Computed values

Calculations on CaZnCoF6 (space group P-31c) with r2SCAN+U and HSE06 yield a strongest infrared line wavenumber of 351 cm^-1, an integrated intensity of the strongest infrared absorption band of 1088 km/mol, a total integrated IR intensity of 2124 km/mol and a wavenumber of the highest-lying longitudinal polar phonon of 504 cm^-1.